r²SCAN+rVV10 gives the reaction Ge2H6(g) → Ge2H5* + H* (dissociative adsorption) at neighbouring atoms of two dimers in one row (bare Si and bare Si) on Si(001)-(2×1):H surface, apart from the reacting sites (slab model with a 2.36 nm² lateral cell) a zero-point correction to the adsorption energy before reaction of 0.01 eV and a zero-point correction to the reaction energy (from the separated reactants to the product) of 0.04 eV. r²SCAN+rVV10 gives the reaction SiH2Cl2(g) → SiHCl2* + H* (dissociative adsorption; SiHCl2 goes to the Si atom and H to the C atom) at an atom of a step's edge and the lower terrace's nearest (bare Si and bare C) on H-precovered 4H-SiC(000-1) surface with bilayer steps, bare only where the reaction needs open sites (slab model with a 2.62 nm² lateral cell) a zero-point correction to the adsorption energy before reaction of 0.01 eV and a zero-point correction to the reaction energy (from the separated reactants to the product) of 0.12 eV. r²SCAN+rVV10 predicts that the reaction O-H* + Ti(OiPr)4 → O-Ti(OiPr)3* + iPrOH (first ligand exchange) on amorphous HfO2 with 6.7 OH/nm² (slab model with a 1.19 nm² lateral cell) (remark: one patch of a glass that a learned potential made) has a zero-point correction to the adsorption energy before reaction of 0.01 eV and a zero-point correction to the reaction energy (from the separated reactants to the separated products) of 0.04 eV. r²SCAN+rVV10 gives the reaction O2 → O* + O* (dissociative adsorption) on Ru(0001) surface, no adsorbates or surface termination groups (slab model with a 1.01 nm² lateral cell) a zero-point correction to the adsorption energy before reaction of 0.03 eV and a zero-point correction to the reaction energy (from the separated reactants to the product) of 0.04 eV. r²SCAN+rVV10 predicts that the reaction RuCp2 → Ru(C5H5)* + C5H5* (dissociative adsorption) on unpassivated TiN(100) surface (slab model with a 1.16 nm² lateral cell) (remark: its electronic state is in doubt) has a zero-point correction to the adsorption energy before reaction of 0.00 eV. r²SCAN+rVV10 predicts that the reaction H(g) + H* → H2(g) (abstraction by a radical) at a surface P atom on H-covered In0.5Ga0.5P(001)-2×2 (1 H atom per dimer, A_cell = 1.28 nm²) (remark: an electron probably moves on adsorption; one random arrangement of the alloy; the surface has already gained unpaired spins) has a zero-point correction to the adsorption energy before reaction of 0.14 eV. r²SCAN+rVV10 predicts that the reaction GaCl3(g) → GaCl2* + Cl* (dissociative adsorption; GaCl2 goes to the N atom and Cl to the Ga atom) at two bonded surface atoms (bare Ga and bare N) on clean GaN(10-10) (1.32 nm² cell) has a zero-point correction to the adsorption energy before reaction of 0.04 eV. r²SCAN+rVV10 predicts that the etch step (*O)3SiF + CHF3(g) → (*O)2SiF2 + *OCHF2 (CHF3 breaking the Si-O back bond) on amorphous SiO2 with a surface OH density of 4.1 nm⁻² (cleavage of the 1.63 Å bond of the Si initially coordinated by F at 1.58 Å and O at 1.60, 1.61 and 1.63 Å, cell area 1.45 nm²) (remark: one patch of a glass that a learned potential made; one site of one small amorphous model; the reference surface relaxed to a lower form; the surface is metastable, as it has a lower form) has a zero-point correction to the adsorption energy before reaction of 0.02 eV and a zero-point correction to the reaction energy (from the separated reactants to the product) of 0.02 eV. r²SCAN+rVV10 predicts that the etch step *GaBr + *O + HBr(g) → *GaBr-Br + *O-H (HBr splitting its H-Br bond; once the site has reacted with 1 HBr) on bare amorphous InGaZnO4 (at a site with one Ga that starts bonded to O at 1.83, O at 1.86, O at 1.87 and Br at 2.28 Å, 1.16 nm² cell) (remark: one patch of a glass that a learned potential made) has a zero-point correction to the adsorption energy before reaction of 0.03 eV. r²SCAN+rVV10 predicts that the reaction O-H* + Hf(NMe2)4 → O-Hf(NMe2)3* + HNMe2 (first ligand exchange) on AlN(10-10) with OH on every surface Al and H on every surface N, one per atom (slab model with a 0.93 nm² lateral cell) has a zero-point correction to the adsorption energy before reaction of 0.01 eV and a zero-point correction to the reaction energy (from the separated reactants to the separated products) of 0.03 eV. r²SCAN+rVV10 gives the ligand transfer F* + HCl → Cl* + HF, which hands Cl to a top Zr atom (originally bonded to 5 F and 3 O) on fluorinated (-111)-oriented slab of monoclinic ZrO2 with 18.0 × 10¹⁴ fluorine atoms per cm² (periodic surface cell, 1.33 nm² in area) (remark: the starting site has a lower form; the surface is metastable, as it has a lower form) a zero-point correction to the adsorption energy before reaction of 0.06 eV. r²SCAN+rVV10 gives the etch step *GeF2 + HF(g) → *GeF2-F + H (on 1 O) (HF splitting its H-F bond) on fluorinated rutile GeO2(110), with 5.6 terminal F and 5.6 bridging F per nm² (at a site with one Ge that starts bonded to O at 1.84, O at 1.84, O at 1.86, O at 1.86, F at 1.92 and F at 1.92 Å, 1.07 nm² cell) (remark: sensitive to the slab's thickness) a zero-point correction to the adsorption energy before reaction of 0.06 eV. r²SCAN+rVV10 predicts that the ligand transfer O* + SO2Cl2 → O-SO2Cl* + Cl*, which hands Cl to a top Al atom (originally bonded to 3 O) on bare alpha-Al2O3(0001) (periodic surface cell, 1.37 nm² in area) has a zero-point correction to the adsorption energy before reaction of 0.03 eV and a zero-point correction to the reaction energy (from the separated reactants to the product) of 0.03 eV. r²SCAN+rVV10 gives the reaction O-H* + Sn(tBu)(NMe2)3 → O-Sn(tBu)(NMe2)2* + HNMe2 (first ligand exchange) on hydroxylated β-Ga2O3(010), with 5.8 terminal OH and 5.8 bridging OH per nm² (1.37 nm² cell) a zero-point correction to the adsorption energy before reaction of 0.04 eV. r²SCAN+rVV10 gives the reaction Ge2H6(g) → GeH3* + GeH3* (dissociative adsorption) at the two atoms of one dimer (bare Si and bare Si) on pseudomorphic Si0.75Ge0.25(001)-2×1 on the Si lattice (−1.0% strain), with co-adsorbed H on sites surrounding the reaction site (slab model with a 2.36 nm² lateral cell) (remark: one random arrangement of the alloy) a zero-point correction to the adsorption energy before reaction of 0.01 eV and a zero-point correction to the reaction energy (from the separated reactants to the product) of 0.03 eV. r²SCAN+rVV10 predicts that the etch step HBr(g) → Br (on 3 W) + H (on 3 W) (HBr breaking its H-Br bond) on W(110) at zero adsorbate coverage (periodic surface cell, 1.13 nm² in area) has a zero-point correction to the adsorption energy before reaction of 0.03 eV and a zero-point correction to the reaction energy (from the separated reactants to the product) of 0.04 eV. r²SCAN+rVV10 gives the reaction AlMe3 → AlMe2* + Me* (dissociative adsorption) on Mo(110) surface, no adsorbates or surface termination groups (slab model with a 1.12 nm² lateral cell) a zero-point correction to the adsorption energy before reaction of -0.01 eV and a zero-point correction to the reaction energy (from the separated reactants to the product) of -0.01 eV. r²SCAN+rVV10 predicts that the etch step (*Si)2(*SiH)GeH + Cl2(g) → (*Si)(*SiH)GeHCl + *SiCl (Cl2 breaking the Ge-Si back bond) on Si0.5Ge0.5(100)-(2×1) with its dimer atoms each bearing one H (site with one Ge atom initially bonded to one H (1.54 Å) and three Si (2.40, 2.41, 2.44 Å), 1.22 nm² surface cell) (remark: one random arrangement of the alloy) has a zero-point correction to the adsorption energy before reaction of 0.02 eV. r²SCAN+rVV10 predicts that the etch step HBr(g) → Br (on 1 Zn) + H (on 1 S) (HBr splitting its H-Br bond, starting over Zn and S) on bare zinc-blende ZnS(110) (periodic surface cell, 1.22 nm² in area) has a zero-point correction to the adsorption energy before reaction of 0.03 eV and a zero-point correction to the reaction energy (from the separated reactants to the product) of 0.03 eV. r²SCAN+rVV10 predicts that the etch step ClF3(g) → ClF2 (near the surface, with no covalent bond to it) + F (held as an anion, near the surface but with no covalent bond to it), with none of the surface's bonds parted (the first reaction of ClF3 near the Si-N back bond (to *NH) of (*N)2(*NH)SiF) on β-Si3N4(0001) surface with 6.0 NH2 and 6.0 NH groups per nm² (periodic surface cell, 1.50 nm² in area) has a zero-point correction to the adsorption energy before reaction of 0.01 eV and a zero-point correction to the reaction energy (from the separated reactants to the product) of -0.04 eV. r²SCAN+rVV10 predicts that the etch step Cl2(g) → Cl (near the surface, with no covalent bond to it) + Cl (on its neighbour Ge), with the surface's Ge-Ge parted (the first reaction of Cl2 near the Ge-Ge back bond of (*Ge)3GeCl) on Ge(111), with one Cl on each top Ge atom (1.25 nm² cell) has a zero-point correction to the adsorption energy before reaction of 0.01 eV. r²SCAN+rVV10 gives the ligand transfer Cl* + Zn(C2H5)2 → C2H5* + ZnCl(C2H5), which hands C2H5 to a top Ni atom (originally bonded to 5 Cl) on NiCl2(10-14) (1.44 nm² cell) a zero-point correction to the adsorption energy before reaction of 0 eV. r²SCAN+rVV10 predicts that the reaction SiH2Cl2 → SiH2Cl* + Cl* (dissociative adsorption) on Rh(111) surface, no adsorbates or surface termination groups (slab model with a 0.99 nm² lateral cell) (remark: r2SCAN+rVV10's magnetism here may be an artefact) has a zero-point correction to the adsorption energy before reaction of -0.01 eV. r²SCAN+rVV10 predicts that the reaction Ge2H6(g) → GeH3* + GeH3* (dissociative adsorption) at the two atoms of one dimer (bare Si and bare Si) on otherwise H-covered Si(001)-2×1, with one Sb atom in the nearest like top site that isn't bonded to the site (no H on Sb, 2.36 nm² cell) has a zero-point correction to the adsorption energy before reaction of 0.01 eV and a zero-point correction to the reaction energy (from the separated reactants to the product) of 0.04 eV.